First-principles data

H-covered Si(001)-2×1 with unrebonded SB steps, reaction AsH3(g) + H* → AsH2* + H2(g) (exchange with a surface group; the two bonds swap partners) at a surface Si atom at a step's edge, 4.73 nm² cell by r2SCAN+rVV10 => length of the newly formed As-Si bond in the product 2.40 Å